DFT results

r2SCAN+SOC gives Ge_In in In2La6NF (Fm-3m, #225) (sublattice concentration 1/8) a density of states within about 0.4 eV of the Fermi energy of 0.727 states/eV per atom.

r2SCAN gives Ga3Mg (Pm-3m, #221) a cell parameter a of 4.136 Å, a ρ of 5.479 g/cc, a mean nearest-neighbor separation of 2.925 Å and a closest atom–atom distance of 2.925 Å.

r2SCAN+rVV10 predicts that Zr_Cu⁰ in ZnCu4Zr (F-43m, #216) (simulation box of 24 atoms) has a density of states within about 0.4 eV of the Fermi energy of 0.451 states/eV per atom.

PBEsol gives the (110) face of W5Ta (C2/m, #12) (film thickness 9.0 Å) a density of states within about 0.2 eV of the Fermi energy of 0.803 states/eV per atom.

PBEsol predicts that Al3Ga2InSbP5 (R3, #146) has an effective mass of electrons of 0.13 m₀.

LDA gives Ti4IrCu (P4/mmm) (remark: doubtful: it includes the strain energy of another functional's geometry) an enthalpy of formation of -0.39 eV per atom.

r2SCAN gives a neutral In-on-Te antisite in Pd7InBi2Te2 (I4/mmm) (24-atom cell) a density of states within about 0.4 eV of the Fermi energy of 0.378 states/eV per atom.

MACE-MPA-0+D3(BJ) (machine-learned potential) predicts that InGeTe (R-3m, #166) (remark: without LO-TO splitting) has a highest Γ-point phonon frequency of 244 1/cm.

OFR2 gives Sb_Sn in ordered Fe3Sn0.5Si0.5 (P4/mmm, #123) (sublattice concentration 1/4) (remark: doubtful: it includes the strain energy of another functional's geometry) a substitution energy E_sub of 0.03 eV.

PBEsol predicts that La2Ni2O5 (C2/c) (remark: doubtful: the moment doesn't fit the electron count, so bands are partly filled on this k-mesh) has a density of states within about 0.4 eV of the Fermi energy of 0.249 states/eV per atom, an electron spin polarization in an energy window around E_F of -39.99 % and a largest local spin magnetic moment μ_spin of 0.990 μB.

PBEsol predicts that Al4Ni3Ru (P4/mmm, #123) (remark: without LO-TO splitting) has a highest Γ-point phonon frequency of 389 1/cm.

BEEF-vdW gives the (110) surface of LiZrPtGa (F-43m) (11.1 Å film) an electron work function of 3.42 eV.

r2SCAN gives Ca_Na in elpasolite cesium sodium lanthanum chloride (sublattice concentration 1/4) a largest local spin magnetic moment μ_spin of 0.153 μB.

HSE06 gives Yb9Si13Ge2 (P1, #1) (two solute atoms near each other) (remark: doubtful: it includes the strain energy of another functional's geometry) a defect pairing energy (negative when pairing is favourable) of -0.378 eV.

r2SCAN predicts that a neutral Mg vacancy in MgV2Pd9 (P4/mmm) (48-atom cell) has a density of states within about 0.4 eV of the Fermi energy of 0.932 states/eV per atom, an electron spin polarization in an energy window around E_F of 34.13 %, a total spin magnetic moment of the cell of 9.242 μB and a largest local spin magnetic moment μ_spin of 1.579 μB.

PBEsol predicts that N_i⁰ in AlCoRhRu (P3m1, #156) (vs. pure elements, 36 atoms/cell) has a defect formation energy of -0.23 eV.

HSE06 predicts that PdIr9W2 (P4/mmm, #123) has a density of states within about 0.4 eV of the Fermi energy of 0.440 states/eV per atom.

LDA predicts that AlB2AsPSb (Cm, #8) has a computed electronic band gap of 0.25 eV.

PBEsol predicts that Sn2Au5Sb2 (C2/m, #12) has a density of states within about 0.2 eV of the Fermi energy of 0.382 states/eV per atom, an isotropic shear modulus μ (Hill approximation) of 13.94 GPa, a VRH-averaged elastic modulus E of 39.60 GPa, a Poisson's ratio (Hill) of 0.420, a longitudinal wave speed c_L in a polycrystal of 2.959 km/s and a polycrystalline shear wave velocity of 1.099 km/s.

HSE06 predicts that the (100) surface of Ag2CuInS4 (I-4) (5.6 Å film) has a computed E_g (direct) of 1.851 eV.

SevenNet-0 (machine-learned potential) predicts that Al2La2Se (R-3m, #166) has an enthalpy of formation of -1.12 eV per atom.

WC gives the (11-20) face of AlB3N4 (R3m, #160) (film thickness 4.0 Å) (remark: doubtful: it includes the strain energy of another functional's geometry) a γ_surf of 2.35 J/m^2.

HSE03 gives the (110) face of SnVTi2 (P4/mmm, #123) (film thickness 9.3 Å) a density of states within about 0.2 eV of the Fermi energy of 0.931 states/eV per atom.

LDA (VWN) predicts that Sn5In (Cmmm, #65) (remark: doubtful) has a density of states within about 0.2 eV of the Fermi energy of 0.499 states/eV per atom.

AM05 predicts that Y5Si3 (P63/mcm) has a density of states within about 0.4 eV of the Fermi energy of 0.679 states/eV per atom.

PBEsol gives the (100) surface of K3OBr (P4/mbm) (18.2 Å film) an electron affinity χ of 0.92 eV.

PBEsol gives the (100) face of ordered In0.5Al0.5Se (P-1, #2) (film thickness 14.8 Å) an ionization potential of 4.91 eV.

HSE06 gives Br_S (next to 3 Ba and 3 Y) in Y2BaS3 (P-3m1, #164) (Br doping level: 8.33%) a density of states within about 0.4 eV of the Fermi energy of 0.323 states/eV per atom.

r2SCAN gives Se substituting for Cl in AcSCl (F-43m) (1 in 16) a cell parameter a of 7.071 Å, an average bond length at the dopant site (4 nearest neighbors) of 3.073 Å and a relative variation of the volume per atom of 0.475 %.

r2SCAN predicts that Ni substituting for Cu in LaCuO2 (P63/mmc) (1 in 8) has a substitution energy E_sub of 0.68 eV.

r2SCAN predicts that a film, in (11-20) orientation, of AlCu2Ba (thickness: approx. 13 Å, indexing: ordered cell, substitution: La for outermost Ba) has an electron work function of 3.89 eV.

SCAN gives Co2RhNiAgAl5 (Amm2) (remark: doubtful: it includes the strain energy of another functional's geometry) a formation energy referenced to the Amm2 phases of Co2RhNi2Al5 and Co2RhAg2Al5 of 5.376 meV atom⁻¹.